Simulation summary

With vdW-DF3-opt2, we obtain for the (001) surface of Ti3CuAl2 (P2/m) (13.7 Å film) a density of states within about 0.2 eV of the Fermi level of 1.175 states/eV per atom.
Calculations on a (101)-oriented film of ordered Ta$_{2}$Ge$_{0.5}$Si$_{0.5}$ (around 8 angstroms thick, outermost germanium swapped out for titanium) with DFT (PBEsol) yield a density of states within about 0.2 eV of the Fermi level of 0.737 states/eV per atom.